According to GGA-PBEsol, FeB-type hafnium monosilicide has a formation energy per atom of -0.9 eV per atom. When it is measured, the formation enthalpy is -142 kJ/mol (298 K). At the LAK level, a (101) film of titanium dioxide (TiO₂) (roughly 10 Å in thickness, outermost O sites occupied by Se) shows an EA of 5.5 eV. At the HSE06@PBE level, a sheet of bismuth bromide (BiBr₃) (C2/m) (thickness 1 layer) shows an ionization potential (IP) of 7.7 eV. According to LDA, a sheet of 2H-vanadium disulfide (5 ML) has a DOS within ~0.2 eV of EF of 0.691 states/eV per atom, a spin polarisation in the vicinity of the Fermi level of -19.57 % and a highest spin moment of any atom of 0.739 Bohr magnetons. According to GGA-PBEsol, the (112̄0) surface of HfMoFe₂Sb₂ (R3m) (8.4-Å-thick slab) (remark: doubtful) has a specific surface energy of 2.1 J m-2. According to r²SCAN, AgMgZn (Cmcm) has a formation energy per atom of 0.0 eV per atom. According to GGA-PBEsol, a neutral Ti monovacancy (site 2 of 4) in HfTi₇Si₈ (Fmmm) (32 atoms per supercell) has a DOS within ~0.4 eV of EF of 0.619 states/eV per atom. According to SevenNet-0 (machine-learned potential), Se substituting for As (site 2 of 3) in GaAl₅P₃As₃ (P1) (1 of 6 replaced) has a substitution energy of -0.4 eV.